- 5-atom Sn cluster on the clean buckled-dimer Si(100)-p(2×2) surface, lowest heaped or upright form: r2SCAN+rVV10 shortest Sn-Sn distance in the cluster 2.86 angstrom, shortest adsorbate–Si(surface) distance 2.64 angstrom, overall charge state of the cluster from Bader charge analysis 0.68 e, ms of the cluster (Hirshfeld, net) 0.0 Bohr magnetons, E_adh, frozen free-cluster reference (positive = bound) 7.27 eV
- bare W(110) surface, reaction AlMe2(OiPr) → AlC4H10O* + CH3* (AlMe2(OiPr) = isopropoxodimethylaluminium) at a full inhibitor layer of butanethiol (bound by BuSH → C4H9* + S* + ½ H2; 2.7 per nm²), 1.48 nm² cell: rev-vdW-DF2//r2SCAN+rVV10 (remark: not checked against measurements; the inhibitors move aside, over an unknown barrier; the top may be a constrained point on the way into the layer) apparent activation energy relative to the separated reactants 0.09 eV, increase in TS energy caused by the inhibitor, relative to the uninhibited surface, each at its best site 2.65 eV
- MoF6(ads) on β-Si3N4(0001), surface termination 6.0 NH2/nm² + 6.0 NH/nm², coverage 0.67 per nm², reacted: split into MoNH2F5 (with NH2 from the surface, unbound) and F (on Si), 1 Mo-F bond opened: RPBE-D3//r2SCAN+rVV10 (remark: not checked against measurements; other products may be lower) ΔE_ads, reactive, from the gas phase (exothermic < 0) -1.39 eV
- the gas-phase dissociative electron attachment e⁻ + Hf(vinyl)(OMe)3 → Hf(vinyl)(OMe)2⁻ + OCH3: ωB97M-V//ωB97X-D3(BJ) (remark: not checked against measurements) 0 K thermochemical threshold energy 5.00 eV
- α-cristobalite SiO2(101) with 4.9 single silanols per nm², reaction aniline → NHPh* + H* (by N-H scission, opening one of the surface's Si-O bonds), 1.63 nm² cell, gas at 10 Pa: transition-state theory on HSE06-D3(BJ)//r2SCAN+rVV10 (remark: r2SCAN+rVV10 missed its lab check on sticking probabilities; with estimated vibrations) log10 of the forward rate constant from the adsorbed state (s⁻¹) at 250 °C -7.6
- aqueous-phase scission of the indium–antimony bond in In(OH)2(H2O)-SbH2 (a molecular model for InSb) by H3PO4, 3 further explicit waters, etchant at 1 mol/L, a path on which the metal first binds the new group: ωB97M-V/SMD//B3LYP-D4 (remark: this method missed its lab check; includes the metal's uptake of water; the metal may hold too few waters) relative electronic energy of the product complex (separated reactants set to zero) -59.6 kJ mol⁻¹
- H_i in a-In-Zn-O (In:Zn = 1:2), charge +1, as a hydroxyl whose O is bonded to Zn at 1.89 Å, Zn at 1.94 Å, Zn at 2.05 Å, with the next O 1.42 Å from H: DFT-r2SCAN (remark: a learned potential made the glass; this method's wavenumbers just missed their lab check) harmonic O–H bond-stretching wavenumber 1992 cm⁻¹, d_O-H 1.060 angstrom, Bader atomic charge of H 0.63 e
- rhombohedral LiNbO3 (No. 161), Ni_i: DFT-HSE06 (remark: a lower state may be missing; a charge may not be stable; this method missed its lab check on levels) zero-phonon line energy E_ZPL for capture of an electron by the defect with charge +3 3.64 eV, E_rel (e⁻ capture at q = +3) 1.35 eV, average phonon energy for electron capture in charge state +3 71 meV, lower bound on the Huang–Rhys factor S for electron capture in charge state +3 19.0, classical barrier for nonradiative electron capture in the +3 charge state 0.96 eV, PL band maximum ħω_max for radiative capture of a CBM electron in charge state +3 2.28 eV
- TaC (Fm-3m), in tension along [100], other stresses relaxed: DFT-r2SCAN (remark: this method missed its lab check; in r2SCAN an instability sets in before the peak) ideal tensile strength σ_ideal at the first Cauchy stress maximum 43.1 GPa, σ_ideal/E 0.057
- SnH3⁺ + SH + 2e⁻ channel in electron ionization of gas-phase SnH3(SH): PBE0-D3(BJ)//ωB97X-D3(BJ) (remark: not checked against measurements) 0 K thermochemical threshold energy 10.70 eV
- bare Pt(111) surface, HfCl4 adsorbed on a full inhibitor layer of (dimethylamino)trimethylsilane (bound by SiMe3(NMe2) → SiC5H14N* + ½ H2; 1.8 per nm²), less one molecule per cell,, 1.67 nm² cell: r2SCAN+rVV10 nearest-neighbour distance from the molecule's Cl to surface Pt 2.44 angstrom, nearest-neighbour distance from the molecule's Hf to surface Pt 2.70 angstrom, h(Hf) of the precursor above the uppermost heavy atom of the unperturbed layer -2.5 angstrom, sum of the Bader net atomic charges over the adsorbed molecule -0.05 e
- TS2 (SiF3-OSiH3 + H3PO4, Si–O cleavage, SiO2 cluster model, aq.), 3 further explicit waters, etchant at 1 mol/L, associative path; at this point: Si-O forms: ωB97M-V/SMD//B3LYP-D4 Wiberg bond order (WBO) of the silicon–oxygen bond to the leaving group 0.64, IAO charge on the central Si atom 2.00 e, leaving-oxygen IAO charge -1.00 e, Si-O Wiberg bond order (forming bond) 0.06
- N–Mo pair (neutral atoms, isolated), lowest electronic state found, relative to the separate atoms: scalar-relativistic Hartree-Fock (remark: not checked against measurements) interatomic potential energy U(r) at r = 0.45 Å 829.7 eV, interatomic potential energy U(r) at r = 0.5 Å 617.5 eV, interatomic potential energy U(r) at r = 0.6 Å 354.7 eV, interatomic potential energy U(r) at r = 0.7 Å 203.9 eV, interatomic potential energy U(r) at r = 0.8 Å 114.9 eV, interatomic potential energy U(r) at r = 0.9 Å 63.88 eV
- gaseous [ZnCl(OAc)]2: PBE0-D3(BJ) dipole moment μ 0.01 D, orbital energy of the HOMO -8.39 eV, calculated HOMO–LUMO gap 7.37 eV, zero-point energy (ZPE) 278.6 kJ mol⁻¹, standard molar entropy at 298 K 556 J/(mol K), harmonic ν̃ of the most intense IR band 1521 cm⁻¹
- epitaxial Al0.5Ga0.5N on GaN(0001) with no misfit strain relaxation, N atom (bonded to 1 Al at 1.90 Å and 3 Ga at 1.95 Å; 0.9 Å into the GaN from the interface at the N face (000-1) of GaN) in a stack: PBEsol ΔSCF on HSE06 geometries (remark: atoms' shifts narrowly missed their lab check; one small model of the interface; the alloy is an ordered stand-in) N 1s BE shift (reference: mean peak position inside the GaN) -0.18 eV, ΔEB(N 1s, initial state) relative to the GaN interior mean -0.31 eV, final-state term of ΔEB(N 1s) relative to the mean line in the GaN interior 0.13 eV
- [VOF3(H2O)2] in aqueous solution, octahedral, singlet: ωB97M-V/SMD//B3LYP-D4 with 12 explicit outer waters net IAO charge on the outer-sphere waters 0.24 e